Simulation summary

## Sn2InTaO6 (P4/mmm)
HSE06@PBE results
computed smallest direct gap: 2.818 eV

## In2GaN3 (P3m1), [1-100]–[0001] shear strain: +4.5%
LDA results
remark: doubtful: the gap is so narrow that the bands may be crossed or inverted
computed smallest direct gap: 0.121 eV